Crystal  Symmetry  System  Functional  Volume [Å3/atom]
Ca2NiO4  I4/mmm  (110)-layered antiferromagnetic order  r²SCAN  11.4
WSSe  Pm  uniaxial strain ε = +2.25% along [001]  PET-MAD-S 1.6+D3(BJ) (machine-learned potential)  19.8
YTaGe  P4/nmm  -  GGA-PBEsol  20.5
Co3FePdNi3  P4mm  -  EAM (force field)  11.6
Fe2CoNiB4  Amm2  under biaxial strain of +1% in the (010) plane  GGA-PBEsol  7.7
IrSeSO8  Cm  -  MACE-MPA-0+D3(BJ) (machine-learned potential)  15.2
Tl2RuCl2Br4  C2/m  under biaxial strain of -0.75% in the (010) plane  r²SCAN  28.8
FeSiAl  I4mm  -  PET-OMat-S (machine-learned potential)  12.3